Task: estimate the PBE force theorem, mean field result for cubic Fe3Co4Ge (space group Im-3m, #229) (transition: Curie).
Answer: mean-field Curie temperature by the force theorem 1724 K

Q: What does r²SCAN give for monoclinic Fe9Ge3O16 (space group Pm, #6)?
A: The largest atomic moment is 3.57 μB, the magnetisation is 1.12 T, the size of the spin polarisation at Fermi level is 100 % and the lead of parallel spins over the best other order is -82 meV per magnetic atom.

Task: estimate the HSE06 result for KH4Cl5 (space group I41/a).
Answer: calculated band gap 7.04 eV

Q: What does r²SCAN give for U2TaC3 (space group R-3m)?
A: The density is 14.32 g/cm³, the cohesive energy is 7.44 eV/atom and the states at Fermi level is 0.857 per eV per atom.

Q: What does r2SCAN+U give for monoclinic Rb2FeO3 (space group C2/m, #12)?
A: The formation energy is -1.47 eV per atom.

Task: estimate the r2SCAN+rVV10 result for tetragonal Mn3Ni2Be4Tl (space group I4/mmm, #139).
Answer: magnetic moment 0.00 μB per atom

Q: What does r²SCAN give for hexagonal LuScBe2Ga2 (space group P-6m2, #187)?
A: The magnetic moment is 0.00 μB per atom.

Q: What does r²SCAN give for tetragonal SrAgTeF (space group P4/nmm, #129)?
A: The density is 6.24 g/cm³, the energy above competing phases is -16 meV/atom and the cohesive energy is 4.11 eV/atom.

Q: What does r²SCAN give for Ca2Hf3Ta2O13 (space group P-1)?
A: The density is 7.75 g/cm³, the energy above competing phases is 70 meV/atom and the cohesive energy is 7.28 eV/atom.

Task: estimate the PBE result for cubic K8Au7 (space group Pm-3m, #221).
Answer: magnetic moment 0.00 μB per atom

Task: estimate the HSE06 result for monoclinic SrLu2O2F4 (space group Pm, #6).
Answer: calculated least direct gap 5.42 eV

Task: estimate the r²SCAN result for orthorhombic IrVO4 (space group Cmcm, #63).
Answer: formation energy -1.76 eV per atom

Task: estimate the PBE result for rhombohedral Eu2AuAs (space group R-3m, #166).
Answer: density 8.04 g/cm³, energy above competing phases 84 meV/atom, cohesive energy 3.47 eV/atom and states at Fermi level 1.24 per eV per atom

Task: estimate the r2SCAN+rVV10 result for Na2MgTe2 (space group P-3m1).
Answer: density 3.81 g/cm³, energy above competing phases 116 meV/atom and cohesive energy 2.79 eV/atom

Q: What does r2SCAN+rVV10 give for orthorhombic KCuCoSe2 (space group Cccm, #66)?
A: The formation energy is -0.65 eV per atom.

Task: estimate the PBE result for trigonal LiSc3Al2 (space group P-3m1, #164).
Answer: volume 19.9 Å³ per atom

Task: estimate the HSE06, on r2SCAN's cells result for tetragonal TlAuCl2 (space group I4/mcm, #140).
Answer: HSE06 gap's slope with pressure -333.3 meV per GPa

Q: What does HSE06 give for monoclinic LiCu2PS4 (space group Pc, #7)?
A: The calculated band gap is 2.69 eV.

Task: estimate the r²SCAN result for RuV2O6 (space group P21).
Answer: density 5.51 g/cm³, energy above competing phases -8 meV/atom, cohesive energy 5.79 eV/atom and states at Fermi level 0.12 per eV per atom

Task: estimate the HSE06 result for monoclinic GeO2 (space group C2/m, #12).
Answer: calculated least direct gap 4.03 eV, density 5.37 g/cm³ and energy above competing phases 122 meV/atom
When GeO2 (rutile, P42/mnm) is measured, the band gap is 4.68 eV. When GeO2 (tetragonal, P42/mnm) is measured, the density is 6.239 g/cm³ (298 K).

Task: estimate the r2SCAN+rVV10 result for orthorhombic RaBaSiS4 (space group Pnma, #62).
Answer: formation energy -1.89 eV per atom

Q: What does r²SCAN give for tetragonal MnAuTe2 (space group I-42d, #122)?
A: The density is 6.96 g/cm³, the cohesive energy is 3.04 eV/atom and the states at Fermi level is 0.37 per eV per atom.

Q: What does r2SCAN+rVV10 give for trigonal NH4VCl3 (space group P-3, #147)?
A: The formation energy is -1.07 eV per atom.

Task: estimate the r²SCAN result for TaCo8 (space group I4/mmm) (no spin).
Answer: shear modulus 146 GPa and Young's modulus 372 GPa

Task: estimate the r²SCAN result for monoclinic CsMn2Au4Zn2 (space group C2/m, #12).
Answer: largest atomic moment 4.11 μB, magnetisation 0.00 T, size of the spin polarisation at Fermi level 0.0 % and lead of parallel spins over the best other order -91 meV per magnetic atom

Task: estimate the HSE06 result for trigonal RbLu2F7 (space group P-31c, #163).
Answer: calculated least direct gap 9.22 eV

Task: estimate the r²SCAN result for trigonal Er2Mg3Sb4 (space group P-3m1, #164) (remark: 4f moments left out).
Answer: magnetic moment 0.00 μB per atom

Task: estimate the r²SCAN result for triclinic KCa(OH)3 (space group P1, #1).
Answer: magnetic moment 0.00 μB per atom

Task: estimate the r²SCAN result for orthorhombic TlTaB2O6 (space group Pmn21, #31).
Answer: formation energy -2.55 eV per atom

Task: estimate the r2SCAN+D4 result for rhombohedral B3O3F3 (space group R3, #146).
Answer: formation energy -2.73 eV per atom
Experiment gives B3O3F3 (phase not stated) a formation enthalpy of -2454 kJ/mol (298.15 K, solution calorimetry).

Task: estimate the evGW0 result for trigonal Hf2SnS6 (space group P-3m1, #164).
Answer: calculated band gap 2.15 eV

Q: What does r²SCAN give for orthorhombic CeRuB4 (space group Cmmm, #65)?
A: The volume is 10.5 Å³ per atom.